Compound	Symmetry	Case	Functional	Remark	γ<sub>surf</sub> [J/m²]
HfAuAg (110)	P4/mmm	slab thickness = 5.0 Å	HSE06	doubtful: it includes the strain energy of another functional's geometry	1.21
Sc<sub>2</sub>ZnAl<sub>3</sub> (10-10)	P6<sub>3</sub>/mmc	slab thickness = 4.6 Å	PBEsol	-	1.46
SrFeO<sub>6</sub>I (11-20)	P312	slab thickness = 10.4 Å	BLYP	not the ground state; doubtful: it includes the strain energy of another functional's geometry	-0.05
LaAgSb2	P4/nmm	(100) surface, 6.6 Å film	PBEsol	-	1.05
MnCoB<sub>2</sub> (010)	Pmc2<sub>1</sub>	slab thickness = 7.9 Å	HSE06	doubtful: it includes the strain energy of another functional's geometry	1.21
La2Cu6P3	P-62m	(10-10) surface, 6.2 Å film	r2SCAN	-	1.03
PtCu<sub>4</sub> (001)	I4/m	slab thickness = 5.5 Å	r²SCAN+SOC	-	1.81
TlSe-type In<sub>0.5</sub>Ga<sub>0.5</sub>Te (100)	-	slab thickness = 16.5 Å	LDA	doubtful: it includes the strain energy of another functional's geometry	0.26
GaMoO<sub>4</sub>F (001)	P4/nmm	slab thickness = 8.0 Å	r2SCAN	-	0.31
Y3PdZn2	P4/mmm	(110) surface, 9.9 Å film	MACE-MPA-0 (machine-learned potential)	-	0.95
RbAgS<sub>3</sub> (001)	C2/c	slab thickness = 7.0 Å	PBEsol	-	0.14
bismuth orthovanadate (010)	Pbcn	slab thickness = 17.8 Å	rMS-RPBEl	doubtful: it includes the strain energy of another functional's geometry	0.13
HfFeGe (100)	P4/nmm	slab thickness = 9.6 Å	LDA	doubtful: it includes the strain energy of another functional's geometry	2.66
Pb5SSe2Te2	Imm2	(010) surface, 9.3 Å film	MACE-MPA-0 (machine-learned potential)	-	0.17
Sc<sub>5</sub>NiAg<sub>4</sub> (110)	P4/mmm	slab thickness = 9.3 Å	HSE06	doubtful: it includes the strain energy of another functional's geometry	1.19
Au2Al	I41/amd	(001) surface, 5.7 Å film	r2SCAN	doubtful	0.71
CoCu2	P-6m2	(11-20) surface, 3.7 Å film	HSEsol	doubtful: it includes the strain energy of another functional's geometry	1.84
TiNi<sub>8</sub> (100)	I4/mmm	slab thickness = 3.7 Å	PBEsol	-	2.82
Ba4Sr2Ca3	C2/m	(010) surface, 9.3 Å film	HSE06	doubtful: it includes the strain energy of another functional's geometry	0.34
Au<sub>2</sub>AgZn (11-20)	R-3m	slab thickness = 7.2 Å	HSE06	doubtful: it includes the strain energy of another functional's geometry	0.94
Sr<sub>2</sub>AgAl (010)	P2<sub>1</sub>/m	slab thickness = 7.0 Å	PET-OMAD-S (machine-learned potential)	-	0.60
La<sub>5</sub>Cu<sub>4</sub>Zn (110)	P4/mmm	slab thickness = 10.2 Å	r2SCAN	-	0.80
HfTa<sub>2</sub>Nb<sub>2</sub> (10-10)	R-3m	slab thickness = 10.9 Å	r2SCAN	-	2.47
La<sub>6</sub>AgIn<sub>5</sub> (100)	Cmmm	slab thickness = 8.2 Å	r2SCAN	-	0.83
beta-uranium sesquinitride (10-11)	-	slab thickness = 8.3 Å	SevenNet-l3i5 (machine-learned potential)	-	1.17
ErNiC<sub>2</sub> (010)	Amm2	slab thickness = 4.5 Å	MACE-MPA-0 (machine-learned potential)	-	2.12
W<sub>3</sub>Mo<sub>4</sub> (110)	C2/m	slab thickness = 12.9 Å	EAM (force field)	-	2.54
MgRh<sub>2</sub>In (110)	Fm-3m	slab thickness = 8.9 Å	LDA	doubtful: it includes the strain energy of another functional's geometry	1.83
La<sub>6</sub>AlSb<sub>2</sub> (10-10)	P-62m	slab thickness = 7.3 Å	rMS-RPBEl	doubtful: it includes the strain energy of another functional's geometry	0.79
europium dicarbide (100)	I4/mmm	slab thickness = 3.8 Å	r²SCAN+SOC	doubtful: it includes the strain energy of another functional's geometry	0.95
MgHf<sub>2</sub>O<sub>5</sub> (001)	Cmcm	slab thickness = 15.5 Å	r2SCAN	-	1.93
K<sub>2</sub>PtAs<sub>2</sub> (100)	Cmcm	slab thickness = 6.3 Å	r2SCAN	-	0.21